Computed values

* PbSn4HgSe6 in P2/m: hybrid DFT (HSE06) computed band gap 0.00 eV